Simulation summary

YMn6SnSi3Ge2 (P-6m2) by PBE -> average DOS within approximately ±0.4 eV of the Fermi level 0.558 states/eV per atom, spin polarization near the Fermi level 8.69 %, largest local magnetic moment (spin contribution) 2.047 Bohr magnetons, mixing energy relative to YMn6Sn4Ge2 and YMn6Si4Ge2 in the P6/mmm structure 54.26 meV atom⁻¹
KBa4Sb3O (Fmmm), Sr_Ba, 1 in 16 by PBE -> unit-cell parameter a 12.61 angstrom, b 12.60 angstrom, c 16.69 angstrom, average nearest-neighbor distance at the doped site 2.401 angstrom, volume change per atom -0.724 %
Pt3CuAl4 (R3), Li_Cu, 1 in 4 by PET-MAD-S 1.6 (machine-learned potential) -> ΔE_sub -0.3 eV
Ag2HgSiTe4 (I-42m) by PET-OMAD-S (machine-learned potential) -> elastic stiffness constant C44 18.33 GPa, VRH Poisson's ratio 0.359, longitudinal sound velocity vl (polycrystalline) 3.143 km s⁻¹, isotropic aggregate VS 1.475 km s⁻¹, Debye temperature ΘD from the average sound velocity 157.7 K
WP, (100)-oriented film, about 9 Å thick, with Sb for the outermost P by PW91 -> work function φ 4.8 eV
Nb2WMo2 (0 0 1) (C2/m), 8.2 Å film by LDA -> surface formation energy 3.6 J/m^2
In3Al2N2As3 (Cm) by PBEsol (remark: doubtful: it includes the strain energy of another functional's geometry) -> ΔHf -0.2 eV/atom
NiPt (11-20) (P-6m2), 9.4 Å film by PBEsol -> mean nearest-neighbour (NN) spacing 2.490 angstrom, film thickness (nucleus to nucleus) 7.914 angstrom, shortest interatomic distance d_min 2.406 angstrom
InAlNSb (R3m), S_Sb, 1 in 7 by TPSS -> average DOS within approximately ±0.4 eV of the Fermi level 0.196 states/eV per atom
MgZnSnO4 (Imma) by rigid-ion Morse (force field) -> B0 153 GPa
NbW2MoSe8 (P-6m2) by GFN1-xTB (tight binding) -> elastic stiffness constant C33 86.70 GPa, elastic stiffness constant C44 8.06 GPa, VRH Poisson's ratio 0.282
antiperovskite Sc3AlC by r2SCAN -> average DOS within approximately ±0.4 eV of the Fermi level 0.266 states/eV per atom